DFT (r2SCAN) predicts that Nd₃Pt₇Sb₄ (space group C2/m) has a theoretical density of 12.96 g cm⁻³, a signed distance to the hull of all other phases (positive above) of 20 meV/atom and a Fermi-level density of states of 0.45 per eV per atom.

r2SCAN+rVV10 predicts that CsScTe₂ (space group R3̄m) has a formation enthalpy of -1.48 eV atom⁻¹.

DFT (r2SCAN) predicts that TaBO₄ (space group I4̄) has a theoretical density of 3.93 g cm⁻³, a signed distance to the hull of all other phases (positive above) of 202 meV/atom and a crystal binding energy relative to isolated atoms of 6.98 eV atom⁻¹. In experiments on TaBO4 (behierite, I41/amd), the density is 7.86 g/cm³.

r2SCAN+U predicts that Lu₂CoIrO₆ (space group P2₁/c) has a mean atomic volume of 11.1 Å3/atom.

PBEsol, at 300 K with vibrations gives ThUPdPt₅ (space group P4/mmm) a vibrationally corrected PBEsol equilibrium volume at 300 K of 17.92 Å3/atom.

r2SCAN+rVV10 gives SiNHCl₇ (space group P1) a mean atomic volume of 24.3 Å3/atom.

r2SCAN+rVV10 predicts that He2NiO2 (space group R-3m) has a mean atomic volume of 12.3 Å3/atom.

r2SCAN+U predicts that SrCrO4 (space group P6222) has a theoretical density of 3.07 g cm⁻³ and a signed distance to the hull of all other phases (positive above) of 31 meV/atom. When SrCrO4 (monoclinic, P21/c) is measured, the density is 3.895 g/cm³ (288 K).

DFT (r2SCAN) predicts that YFe₄B₈ (space group Fmmm) has a formation enthalpy of -0.01 eV atom⁻¹.

r2SCAN+rVV10 predicts that CaAl₂S₄ (space group Pc) has a net magnetization of 0.00 μ_B/atom.

r2SCAN+U predicts that Lu₂MnFeO₆ (space group P2₁/c) (remark: the magnetic order is undecided) has a maximum atomic magnetic moment μ_max of 3.95 μ_B, a net magnetization of 0.42 T and an E(lowest non-FM order) − E(FM) of -73 meV per magnetic atom.

DFT (r2SCAN) predicts that ThGe2 (space group Cmmm) has a formation enthalpy of -0.67 eV atom⁻¹.

DFT (PBE) predicts that Nb₄N₅ (space group I4/m) has a bulk modulus of 273 GPa.

r2SCAN+U predicts that Co₂SbOF₅ (space group P1̄) has a maximum atomic magnetic moment μ_max of 2.63 μ_B, a net magnetization of 0.00 T and an E(lowest non-FM order) − E(FM) of -14 meV per magnetic atom.

hybrid DFT (HSE06) predicts that KSnAs (space group P6₃mc) has a calculated smallest direct band-gap energy Eg,dir of 0.83 eV.

DFT (r2SCAN) gives Cr₅ReSi₂ (space group P4̄m2) a maximum atomic magnetic moment μ_max of 1.54 μ_B, a net magnetization of 0.00 T, a magnitude of the spin polarisation of the Fermi-level density of states of 0.0 % and an E(lowest non-FM order) − E(FM) of -41 meV per magnetic atom.

DFT (r2SCAN) gives Pb2ScTaO6 (space group R3) a net magnetization of 0.00 μ_B/atom.

DFT (r2SCAN) predicts that ReCoNi₂ (space group Pmmn) (nonmagnetic calculation) has a modulus of elasticity in shear of 115 GPa and a Young's modulus of 305 GPa.

DFT (r2SCAN) predicts that KSr₂GdS₄ (space group I4/mmm) has a theoretical density of 3.89 g cm⁻³, a signed distance to the hull of all other phases (positive above) of 73 meV/atom and a crystal binding energy relative to isolated atoms of 4.77 eV atom⁻¹.

DFT (r2SCAN) predicts that LiAlGeO4 (space group R3) has a calculated band gap of 4.75 eV.

DFT (r2SCAN) gives Lu₅Si₃B (space group P6₃/mcm) a net magnetization of 0.00 μ_B/atom.

hybrid DFT (HSE06) gives MnF3 (space group C2/c) a maximum atomic magnetic moment μ_max of 3.27 μ_B, a net magnetization of 0.86 T and an E(lowest non-FM order) − E(FM) of 248 meV per magnetic atom. Measurements on MnF3 (C2/c) find an ordered moment of 4 μB (monoclinic, for Mn, 4.2 K).

r2SCAN+rVV10 gives Tl₂ThCl₆ (space group P312) a mean atomic volume of 33.0 Å3/atom.

r2SCAN0 gives KNaF2 (space group P4/nmm) a calculated band gap of 8.86 eV.